DFT results

HSE06-D3(BJ)//r2SCAN+rVV10 predicts that the reaction O-Hf(NEtMe)3* + AcOH → O-Hf(NEtMe)2(OAc)* + HNEtMe (co-reactant's ligand exchange; following O-H* + Hf(NEtMe)4 → O-Hf(NEtMe)3* + HNEtMe; the grafted Hf is bonded to one O and one OH of the surface) on alpha-cristobalite SiO2 (101) surface, single silanol coverage 4.9 /nm² (1.63 nm² cell) (remark: not checked against measurements; includes a rearrangement after desorption; other bonds change too) has an energy cost of desorbing the gaseous product from the surface of -0.22 eV.